Computed values

At the PET-OMAD-S (machine-learned potential) level, CaPd4In2 (#136) shows a volume of 18.9 Å³ per atom. According to GGA-PBEsol, PtCoAl3 (#11) has a volume of 14.6 Å³ per atom.